First-principles data

tetragonal rutile stannic oxide, vanadium replacing Sn, charge 0, spin 1/2, about D2h symmetry, nucleus: Sn with 6 O at 2.05 to 2.08 Å, 3.17 Å from the atom with the most spin, mean of 2 alike by DD-PBE0 on HSE06 geometries (remark: the isotropic part lacks core polarization) -> isotropic ¹¹⁹Sn hyperfine coupling a -442 MHz, axial ¹¹⁹Sn hyperfine coupling b (A∥ = a + 2b) -7.60 MHz